DFT results

Fe2P2O7 (C2/m) was studied in PBEsol+U+SOC, where its maximum site-projected spin moment equals 3.837 μB and its maximum absolute local orbital moment equals 0.036 μB.

Within HSE, SnCr2Ag2S6 (C2/c) is found to have a maximum site-projected spin moment of 3.033 μB.